First-principles data

formula, space group, system, method, remark, result
the reaction SiCl3* → SiCl2* + Cl* on Ni/Si-terminated NiSi(010) (axes b < a < c), -, -, rev-vdW-DF2, not checked against measurements, reaction energy (each species adsorbed separately) -0.71 eV
electron-impact dissociative attachment of WO2F2 gas forming WOF2 and O⁻, -, -, ωB97M-V//ωB97X-D3(BJ), not checked against measurements, thermochemical threshold energy at 0 K 5.38 eV
rhombohedral (R3m) InGaZnO4 in which 1.56% of the O is replaced by F ([F] = 7.7×10²⁰ cm⁻³), -, "crystal with Ga and Zn in separate layers, periodic array of neutral dopants, site beside 1 Ga and 3 Zn, at the undoped r2SCAN lattice, site symmetry 3m, no spin-orbit coupling", TASK on r²SCAN geometries, "not checked against measurements; another form is close in energy, and other methods may prefer it", number of free electrons per dopant 1
the gas-phase dissociative electron attachment e⁻ + B(OiPr) → B⁻ + OiPr, -, -, CCSD(T)//ωB97X-D3(BJ), not checked against measurements, thermochemical threshold energy at 0 K 6.04 eV
cyclo[C(CO)CCHCHCH] adsorbed on Pt(111), -, -, rev-vdW-DF2, -, net Bader charge on the adsorbate -0.13 e; work function change on adsorption (one adsorbate per 1.29 nm²) -0.44 eV; highest harmonic wavenumber of the adsorbate 3140 cm-1
amorphous In-Ga-Zn-O (In:Ga:Zn = 2:2:1), -, "14 Zn atoms, quenched structure 5, no defects", LAK on r²SCAN geometries, such values missed their lab check; a learned potential made the glass, mean size of the quadrupole coupling C_Q of ⁶⁷Zn (over all) 17.3 MHz; mean size of the quadrupole coupling C_Q of ⁶⁷Zn (over the 12 bonded to 4 O) 18.1 MHz
TiI adsorbed on C49 TiSi2(021) with Si termination (a < c < b setting), -, -, RPBE//rev-vdW-DF2, the same calculation in rev-vdW-DF2 missed its lab check, "formation energy (against Ti(s), HI(g) and H2(g)) -2.37 eV"
Ge, "Fd-3m, #227", "under (111)[-1-12] shear, all other stress components relaxed", DFT-r2SCAN, -, true shear stress (at 1.4% shear strain) 0.66 GPa; true shear stress (at 3.5% shear strain) 1.69 GPa; true shear stress (at 7% shear strain) 3.47 GPa; true shear stress (at 10.5% shear strain) 5.28 GPa; true shear stress (at 14% shear strain) 6.84 GPa; true shear stress (at 17.5% shear strain) 8.31 GPa
CH2CNH surface species on a NiSi2(111) slab with silicon termination, -, -, r²SCAN+rVV10//rev-vdW-DF2, the same calculation in rev-vdW-DF2 missed its lab check on binding energies, harmonic free energy of adsorption at 10 Pa (200 °C) -0.82 eV; harmonic free energy of adsorption at 10 Pa (300 °C) -0.52 eV; harmonic free energy of adsorption at 10 Pa (400 °C) -0.24 eV
Ag, "Fm-3m, #225", "atomic S_ads on the (111) face, step adsorption of S on unreconstructed Ag(557), A steps ({100} microfacets), 14.1 Å wide terraces, 1 S per 8.6 Å of step, binding to 2 Ag in the edge row and 2 at the bottom of the step", DFT-PBEsol, -, height above the unrelaxed step edge -0.24 Å; offset from the unrelaxed step edge towards the lower terrace 1.91 Å; shortest S-Ag distance 2.49 Å
organosilicate glass (SiCOH) with one methyl group to each Si (modelled as Si22C22O33H66), -, "one He atom, at one cell's lowest site, centred 2.59 Å from the nearest atom of the undisturbed glass, closest contact He to H 2.62 Å", rev-vdW-DF2 on r²SCAN+rVV10 geometries, not checked against measurements; the glass is a bond-switching model, "solution energy (from the free gas, negative if bound) -0.05 eV"
pristine Ru(0001), -, "reaction [C4H10O3P]* + MoCl5 → Cl* + [C4H10O3P]MoCl4* at a full inhibitor layer of butylphosphonic acid (bound by BuPO3H2 → PC4H10O3* + ½ H2; 5.7 per nm²), less one molecule per cell,, 1.57 nm² surface unit cell", r²SCAN+rVV10, includes a rearrangement of the surface; the reference layer relaxed to a lower form, Bader charge of the reacting Ru atom at the transition state 0.17 e; Bader charge of the reacting O atom at the transition state -1.49 e; Bader charge of the reacting Mo atom at the transition state 1.72 e; Bader charge of the reacting Cl atom at the transition state -0.52 e
the gas-phase protolysis SiCl4 + HCOOH → SiCl3OCHO + HCl, -, -, transition-state theory with Eckart tunneling on CCSD(T)//ωB97X-D3(BJ), the same calculation in ωB97M-V missed its lab check on rates, "log10 of the rate constant in cm³ molecule⁻¹ s⁻¹ (100 °C, high-pressure limit) -26.8; log10 of the rate constant in cm³ molecule⁻¹ s⁻¹ (200 °C, high-pressure limit) -24.2; log10 of the rate constant in cm³ molecule⁻¹ s⁻¹ (300 °C, high-pressure limit) -22.5; log10 of the rate constant in cm³ molecule⁻¹ s⁻¹ (400 °C, high-pressure limit) -21.3"
CCCC adsorbate on Si-terminated RhSi(011) with the MnP structure (lattice axes b < a < c), -, -, rev-vdW-DF2, -, shortest bond from adsorbate C to surface Si 1.83 Å; shortest bond from adsorbate C to surface Rh 2.41 Å; longest C-C bond length within the adsorbate 1.34 Å
"reaction intermediate of TaBr5 + AlH3 → TaHBr4 + AlH2Br (ligand exchange, gas phase)", -, "singlet state, old and new bonds both present", ωB97X-D3(BJ), -, entropy at 298 K and 1 bar relative to the separated reactants -146.6 J/(mol K); Ta-Al distance (additional bond between the two reactants) 3.10 Å; Ta-Al Mayer bond order (additional bond between the two reactants) 0.20; total Hirshfeld charge on the first reactant's atoms 0.09 e
reaction Mo(Cp)* + O* → Mo* + cyclo[CH(O)CHCHCHCH]* on Mo(111), -, -, r²SCAN+rVV10//rev-vdW-DF2, this method puts whole depositions too far uphill, reaction energy (each species adsorbed separately) 2.05 eV